HSE06 gives LiTaCoGa (F-43m) a theoretical energy band gap of 1.55 eV. HSE03 predicts that a (100) film of Y2HfGa2 (about 14 Å thick (on the ordered crystal's own axes), with In for the outermost Ga) has a theoretical energy band gap of 0.00 eV. r2SCAN gives the (110) face of Co3PdNi2 (P4/mmm) (film 5.3 angstroms in thickness) a theoretical energy band gap of 0.00 eV. HSEsol predicts that the (110) surface of Ti2MoAu (P4/mmm) (6.8 Å film) has a theoretical energy band gap of 0.00 eV. r2SCAN gives the (100) face of MgZn2SSe2 (I-4m2) (film 7.9 angstroms in thickness) a theoretical energy band gap of 2.80 eV. r2SCAN predicts that Rb2NiCl5 (I4mm) has a theoretical energy band gap of 0.77 eV. HSE06 gives the (0001) face of Au2Cu3 (R-3m) (film 3.6 angstroms in thickness) a theoretical energy band gap of 0.00 eV. r2SCAN+rVV10 gives Ti4Mo (I4/m) a theoretical energy band gap of 0.00 eV. r2SCAN predicts that a (100) thin film of CaFe2SiP (approx. thickness 8 Å, Sr instead of the outermost Ca) has a theoretical energy band gap of 0.00 eV. r2SCAN predicts that Ru2TaNbC3 (P-1) has a theoretical energy band gap of 0.00 eV. HSE06 predicts that Ag2Au6Al (Immm) has a theoretical energy band gap of 0.00 eV. TASK gives MgBePb2As4 (I-4) a theoretical energy band gap of 0.31 eV.